Task: estimate the r²SCAN with independent particles and HSE06's gap result for Ba<sub>2</sub>O<sub>5</sub>Se [C2/m] (gap: HSE06, wavelength: 589, thickness: 500).
Answer: α at λ = 589 nm 0.00 per μm, maximum theoretical power conversion efficiency (PCE) of a solar absorber layer 500 nm thick 0.0 %, independent-particle electronic dielectric constant 3.05 and Abbe number 44.1

Q: What does r²SCAN+rVV10 with independent particles and r²SCAN+rVV10's gap give for Ga2Te5 [C2/m] (gap: own, wavelength: 589, thickness: 500)?
A: The α at λ = 589 nm is 42.52 per μm, the maximum theoretical power conversion efficiency (PCE) of a solar absorber layer 500 nm thick is 11.5 % and the independent-particle electronic dielectric constant is 14.16.

Task: estimate the r²SCAN+U with independent particles and r²SCAN+U's gap result for FeTi2O5 [Cmcm] (gap: own, wavelength: 589, thickness: 500).
Answer: α at λ = 589 nm 4.05 per μm, maximum theoretical power conversion efficiency (PCE) of a solar absorber layer 500 nm thick 27.4 % and independent-particle electronic dielectric constant 5.50

Q: What does r²SCAN with independent particles and HSE06's gap give for AgGdTe<sub>2</sub> [P-42<sub>1</sub>m] (gap: HSE06, wavelength: 589, thickness: 500)?
A: The α at λ = 589 nm is 3.92 per μm, the maximum theoretical power conversion efficiency (PCE) of a solar absorber layer 500 nm thick is 20.2 % and the independent-particle electronic dielectric constant is 9.16.

Task: estimate the r²SCAN+U with independent particles and HSE06's gap result for CdFe<sub>2</sub>O<sub>4</sub> spinel ferrite (gap: HSE06, wavelength: 589, thickness: 30).
Answer: α at λ = 589 nm 0.00 per μm, maximum theoretical power conversion efficiency (PCE) of a solar absorber layer 30 nm thick 0.69 %, independent-particle electronic dielectric constant 4.72 and Abbe number 13.8